Calculated properties

formula, theory, remark, forward activation barrier from the adsorbed reactant [eV]
C6H6* → c-[CCHCHCHCHCH]* + H* step on the Co(0001) slab, RPBE//rev-vdW-DF2, "the reactant is unbound in this method, so this means little", 1.08